crystal  case  theory  remark  result
Br_Se in free-standing monolayer 1T-ZrSe2  -  HSE  such sites, shapes and spins missed their lab check  net magnetic moment from spin at q = +1 0.0 μB; shortest Br–Zr bond length, charge state +1 2.87 Å; Bader partial charge on the Br atom, cell charge +1 -0.68 e
C2H2 adsorbed on Mo/Si-terminated tetragonal MoSi2(110)  -  detailed balance with unit sticking on r²SCAN+rVV10//rev-vdW-DF2  the same calculation in rev-vdW-DF2 missed its lab check on binding energies  log10 of the desorption rate constant in s⁻¹ at 200 °C -17.4; log10 of the desorption rate constant in s⁻¹ at 300 °C -11.4; log10 of the desorption rate constant in s⁻¹ at 400 °C -7.1
La-doped HfO2/SiO2 on Si(001)  O atom (bonded to 2 Si at 1.64 to 1.66 Å with an angle of 145°; 1.7 Å from the defect's centre; 0.1 Å into the Si from the Si/SiO2 interface at the channel's upper face) at a Si dangling bond (backed by two Si and one O) (charge 0; spin moment 1 μB; 0.5 Å into the Si from the Si/SiO2 interface at the channel's upper face) in a stack  HSE06 ΔSCF  atoms' shifts narrowly missed their lab check; one small model of the interface; the mean of any spin-split line  XPS binding-energy shift of O 1s from the same atom's defect-free value -0.09 eV
gas-phase reaction SnMe3(vinyl) → SnMe3 + vinyl  -  CCSD(T)//PBE0-D3(BJ)  not checked against measurements  bond dissociation enthalpy at 298 K 326.8 kJ/mol
Mo native oxide, modeled as a-MoO3 with 4.1 OH/nm²  reaction EtOH → OEt* + H* (by O-H scission; EtOH = ethanol), 1.46 nm² surface unit cell  HSE06-D3(BJ)//r²SCAN+rVV10  r2SCAN+rVV10 missed its lab check on barriers; a lower path may exist; one patch of a glass that a learned potential made  ΔE‡ (from the adsorbed state) 1.21 eV; TS energy relative to separated reactants 0.14 eV
amorphous In-Ga-Zn-O (In:Ga:Zn = 2:2:1)  quenched sample no. 8, free of defects  HSE06 ΔSCF on r²SCAN geometries  such values missed their lab check; a learned potential made the glass  avg. O 1s − In 3d BE separation shift (sample minus In2O3 crystal) 0.10 eV; Δ[EB(O 1s) − EB(Ga 2p)] (mean binding energies, relative to crystalline β-Ga2O3) -0.31 eV; avg. O 1s − Zn 2p BE separation shift (sample minus ZnO crystal) -0.20 eV
free pair of neutral magnesium and vanadium atoms  most stable electronic state found, E = 0 for the dissociated atoms  scalar-relativistic MP2  not checked against measurements  two-body interaction energy at 1.1 Å separation 42.08 eV; two-body interaction energy at 1.2 Å separation 27.80 eV; two-body interaction energy at 1.5 Å separation 9.081 eV; two-body interaction energy at 1.6 Å separation 6.473 eV; two-body interaction energy at 1.8 Å separation 3.452 eV; two-body interaction energy at 2 Å separation 1.575 eV
NH2- and NH-covered beta-phase Si3N4(0001) (6.0 and 6.0 per nm², respectively)  C atom (in C2F3O2, which has no bond to the surface; bonded to 3 F and C) of reacted CF3COOH (split into C2F3O2 (with no bond to the surface) and H (on N)), surface concentration Γ = 0.67 nm⁻²  HSE06 ΔSCF on r²SCAN+rVV10 geometries  not checked against measurements; other products may be lower  C 1s CLS vs. the C site with 3 F and one C as bonded neighbors in gas-phase CF3COOH -3.11 eV
bare α-Al2O3(0001)  Cl atom (bonded to Ta; Cl-Ta 2.44 Å) of intact adsorbed TaCl5, coverage 0.73 per nm²  r²SCAN ΔSCF on r²SCAN+rVV10 geometries  not checked against measurements  EB(Cl 2p3/2) − EB(Cl 2p3/2 of gaseous TaCl5, site bonded to Ta at 2.27 Å) -3.43 eV; initial-state part of the Cl 2p3/2 shift (relative to Cl bonded to Ta in gaseous TaCl5, 2.27 Å from its heavy neighbour) -2.42 eV; final-state (screening) part of the Cl 2p3/2 shift (relative to Cl bonded to Ta in gaseous TaCl5, 2.27 Å from its heavy neighbour) -1.01 eV
gas-phase dissociation GeMe3(acac) → GeMe3 + acac  acac: acetylacetonato  PBE0-D3(BJ)//ωB97X-D3(BJ)  not checked against measurements  bond dissociation energy D_0 3.21 eV
amorphous InGaZnO4 of low density (5.53 g/cm³)  O atom (bonded to 1 In, 1 Ga and 2 Zn; 3.31 Å from the defect) at interstitial H (charge -1; as a hydroxyl; nearest metals Ga at 2.6 Å, Ga at 2.7 Å, Zn at 2.8 Å, In at 2.9 Å and In at 3.0 Å)  r²SCAN  such values missed their lab check; a learned potential made the glass; metals trap two of the electrons, and in HSE06 such forms are almost never as stable as charge +1; includes a lasting rearrangement of the glass  electric quadrupole coupling constant C_Q of the O-17 nucleus -3.21 MHz; EFG asymmetry parameter η 0.08
reaction Al(N(CH3)2)3(g) + Ir(CH2CHCH2)(CO)3(g) → IrAl(s) + 3 CH3NCH2(g) + 3/2 C2H4(g) + 3 CO(g) + H2(g)  -  ωB97M-V with measured sublimation enthalpies and rev-vdW-DF2's formation energy of the solid  this method missed its lab check  enthalpy change of the reaction at 298 K 3.56 eV
HCl adsorbed on bare WC(0001), ending in W  coverage 1.14 per nm², reacted: split into Cl (on W) and H (on W), 1 Cl-H bond opened  rev-vdW-DF2  the same calculation in r2SCAN+rVV10 missed its lab check; other products may be lower  reactive chemisorption energy, gas-phase reference (negative = exothermic) -3.19 eV
H interstitial in 4:2:3 (In:Ga:Zn) amorphous In-Ga-Zn oxide  -  HISS  a learned potential made the glass; the activation energy is too high, to judge by measurements  standard deviation over samples of the barrier to long-range migration out of the deepest site, charge state +1 0.24 eV
4H-SiC  substitutional sulfur impurity at the carbon site (S(C)), C_h site, net magnetic moment 0 μB when the charge is +2 and 1 μB when it is +1  HISS  such values missed their lab check  vertical photoionization energy for electron emission from charge state +1 1.48 eV; vertical emission energy for recombination of a valence band hole with the defect in charge state +1 2.20 eV
the gas-phase ion-pair formation e⁻ + SbCl2(SH) → SbCl2⁺ + SH⁻ + e⁻  -  r²SCAN-D4//ωB97X-D3(BJ)  not checked against measurements  thermodynamic energy threshold E_thr at 0 K 8.67 eV
gaseous V(NH2)  name: amidovanadium  ωB97M-V//ωB97X-D3(BJ)  -  V 4s AO contribution to the ionized MO (vertical ionization) 71 %; V 3d AO contribution to the ionized MO (vertical ionization) 25 %; r_rms of the orbital vacated on vertical ionisation 1.8 Å
rutile TiO2 with 2 In for Ti and 2 F for O in 8 formula units  lowest arrangement found, stress-free, space group Amm2, the ideal rutile cell's axes a ≤ b, single domain at 0 K and fixed strain  GGA-PBEsol  the same calculation in r2SCAN+rVV10 missed its lab check; undoped rutile TiO2 comes out much too soft  average static dielectric constant 55.6; static dielectric tensor component εaa 63.0; static εr along b 63.0; static dielectric constant along c 40.8
free pair of neutral tellurium and thallium atoms  lowest-energy electronic solution found, classical scattering integral over the repulsive part of the pair potential, Te impact on Tl at rest, energy as E_lab  scalar-relativistic r²SCAN  not checked against measurements  nuclear stopping cross section at 162 eV 458 eV Å²; nuclear stopping cross section at 487 eV 914 eV Å²; nuclear stopping cross section at 1624 eV 1780 eV Å²; nuclear stopping cross section at 4873 eV 2980 eV Å²
wurtzite GaN with Li on 4.17% of the cation sites and Zr on 8.33% of the cation sites  stress-free, one quasi-random Ga42Zr4Li2N48 cell, lowest unconstrained path found for polarization reversal in 48 formula units  r²SCAN+rVV10  -  VTS per cation 23.82 Å³; c/a ratio in the transition-state geometry 1.636; calculated Eg (at the transition state) 1.90 eV
bare Cu(111)  reaction HfCp(NMe2)3 → C11H22HfN3* + H* (by C-H scission; HfCp(NMe2)3 = (cyclopentadienyl)tris(dimethylamido)hafnium) at a full inhibitor layer of acetic acid (bound by AcOH → C2H3O2* + ½ H2; 6.7 per nm²), less one molecule per cell,, 1.48 nm² cell, gas at 10 Pa  transition-state theory on r²SCAN+rVV10  not checked against measurements; a product has no bond to the surface, and might desorb; an unconfirmed saddle; with estimated vibrations  log10 of the reverse rate constant in s⁻¹ at 250 °C 9.9
w-ZnO with 4.17% Ge and 4.17% compensating vacancies on the cation sublattice  zero external stress, random alloy modelled by one Zn44Ge2O48 SQS, no domain walls  DFT-LDA  not checked against measurements  e33 1.29 C/m²; e31 -0.69 C/m²; e15 -0.49 C/m²; piezoelectric stress constant e31,f of a clamped thin film -1.33 C/m²
sinoite (Si2ON2)  substitutional manganese impurity at the silicon site (Mn(Si))  r²SCAN  -  Bader charge of the Mn atom in charge state +1 1.82 e; Bader charge of the Mn atom in charge state 0 1.77 e; Bader charge of the Mn atom in charge state -1 1.65 e; Bader charge of the Mn atom in charge state -2 1.39 e
intermediate in the gas-phase ligand metathesis ScBr3 + Al(CH3)3 → Sc(CH3)Br2 + Al(CH3)2Br  singlet, both breaking and forming bonds present  ωB97X-D3(BJ)  -  entropy relative to the separated reactants at 298 K and 1 bar -174.7 J/(mol K); Hirshfeld fragment charge (first reactant) -0.05 e